DFT results

r2SCAN+rVV10 gives C14H12F2MnO6 (P2_1/c) a gap slope with pressure of -100 meV/GPa, a calculated gap slope with log volume of 1.82 eV, a log moment slope with log volume of 0.00 and a hydrostatic bulk modulus of 18.1 GPa.
r2SCAN meta-GGA gives CaMgS2 (Cmcm) a gap slope with pressure of -40.1 meV/GPa, a calculated gap slope with log volume of 2.33 eV, a calculated least direct gap slope with log volume of 2.50 eV and a hydrostatic bulk modulus of 58.0 GPa.